[optB86b-vdW] W₅Ag₃ [No. 35]: average DOS within approximately ±0.2 eV of the Fermi level = 0.604 states/eV per atom
[HLE17] ordered Ge₂Si₂H₃Cl₅ [No. 2]: computed minimum direct band gap = 4.578 eV